Computed values

## α-quartz SiO2(10-10) with a vicinal silanol density of 7.6 nm⁻², band of the antisymmetric Si-O stretch of O bonded to two Si (one mode per cell) at the reacting site after the step O-H* + SiMe3(NMe2) → O-SiMe3* + HNMe2, 1.3 nm² per periodic cell
r²SCAN+rVV10 results
remark: the product may have lower forms
mean bond length ⟨r⟩ of the stretching bonds: 1.643 Å
Cartesian spring constant between the bonded atoms along the internuclear axis: 22.6 eV/Å²